DFT results

We ran r²SCAN+SOC on a (11-20)-oriented Pb2CGe surface (space group R3m) (thickness t = 6.1 Å) and found that its theoretical band-gap energy is 0.0 eV.
When a (010)-oriented SnGeSi4 surface (space group Imm2) (slab thickness 8.0 Å, H-passivated) is calculated with DFT (PBEsol), the theoretical band-gap energy is 0.8 eV.
When an atomically thin sheet of ScSbSe2Te is calculated with DFT (PBE), the theoretical band-gap energy is 0.6 eV.
We ran DFT (PBE) on the (100) surface of ZrGeO4 (space group I-4m2) (3.8 Å film) and found that its theoretical band-gap energy is 3.3 eV.
When the (110) surface of thortveitite-type Mg2As2O7 (space group C2/m) (15.3 Å film) is calculated with r²SCAN+rVV10, the theoretical band-gap energy is 4.1 eV.
We ran HSE06 hybrid DFT on a (11-20)-oriented KSn2AsBr2 surface (space group P-6m2) (thickness t = 4.2 Å) and found that its theoretical band-gap energy is 1.8 eV.
We ran HSE06 hybrid DFT on ordered Sn0.8Ge0.2Se0.2Te0.8 (space group R3m) (remark: doubtful: the step to a band edge, which was taken from another method's bands, may not hold here) and found that its theoretical band-gap energy is 0.6 eV.
We ran PBE0@PBE on a (010)-oriented ordered Al0.75Ga0.25P surface (space group Cm) (thickness t = 9.6 Å) and found that its theoretical band-gap energy is 3.1 eV.
We ran HSE06@PBE on the (11-20) surface of magnesium beryllium oxide MgBe3O4 (space group P3m1) (thickness t = 5.7 Å) and found that its theoretical band-gap energy is 5.7 eV.
We ran r2SCAN meta-GGA on the potassium nickel fluoride K2NiF6 (space group Fm-3m) and found that its theoretical band-gap energy is 2.4 eV.
We ran DFT (PBEsol) on a (001)-oriented intermetallic Ru2Rh surface (space group Cmcm) (thickness t = 6.4 Å) and found that its theoretical band-gap energy is 0.0 eV.
When ordered In0.8Al0.2As (space group Cm) is calculated with DFT (PBEsol), the theoretical band-gap energy is 0.0 eV.
We ran HSEsol on Y3InPN3 (space group P4/mmm) and found that its theoretical band-gap energy is 0.0 eV.
We ran HSE06 hybrid DFT on PbZnSeTe (space group R3m) and found that its theoretical band-gap energy is 0.9 eV.
We ran HSEsol on a (11-20)-oriented InAl2NP2 surface (space group P3m1) (thickness t = 7.5 Å) and found that its theoretical band-gap energy is 1.9 eV.
We ran r2SCAN meta-GGA on ordered CdTe0.5Se0.5 (space group P-4m2) and found that its theoretical band-gap energy is 0.9 eV.